- rhombohedral BaGeF6(01-12)/tetragonal AgInSe2(110) stack: r2SCAN+rVV10 ideal work of separation 0.358 J m⁻², shortest film–substrate distance 2.33 angstrom, interface dipole potential step ΔV -0.367 eV
- rhombohedral B6O(01-12)/orthorhombic AlGaN2(100) [wurtzite (11-20)] stack: r2SCAN+rVV10 ideal work of separation 3.73 J m⁻², shortest film–substrate distance 1.52 angstrom, interface dipole potential step ΔV 0.913 eV
- Ca2SnO4 (calcium orthostannate) (Pbam, orthorhombic): r²SCAN magnetic moment 0.00 μB/atom
- B2AsP (I-42d), (100) surface: r2SCAN+rVV10 VBM depth below vacuum 5.28 eV
- tetragonal TaMoN(001) deposited on tetragonal ZnGa2Te4(001), coincidence cell 2: r2SCAN+rVV10 with HSE06 band edges (remark: this method failed a lab check: a barrier's change between two metals on one substrate) n-type Schottky barrier 0.627 eV, p-type Schottky barrier 0.912 eV
- tetragonal TaO2(110)/monoclinic La2SiO5(010) stack: r2SCAN+rVV10 shortest film–substrate distance 2.06 angstrom, interface dipole potential step ΔV 0.982 eV
- orthorhombic GeSe(100)/monoclinic Ba2Bi2O5(100) stack: r2SCAN+rVV10 ideal work of separation 0.560 J m⁻², shortest film–substrate distance 1.84 angstrom, interface dipole potential step ΔV 1.61 eV
- orthorhombic MgTe2O5(010)/hexagonal InN(10-10) stack: r2SCAN+rVV10 ideal work of separation 1.67 J m⁻², shortest film–substrate distance 2.05 angstrom, interface dipole potential step ΔV 0.412 eV